W-Pt compound WPt₄ (I4/m, tetragonal), +2.4% biaxial strain parallel to (110); OFR2; average DOS within approximately ±0.2 eV of the Fermi level 0.868 states/eV per atom
W₂Mo₂CrC₅ (tungsten molybdenum chromium carbide) (Amm2, orthorhombic); DFT (LDA); average DOS within approximately ±0.2 eV of the Fermi level 0.216 states/eV per atom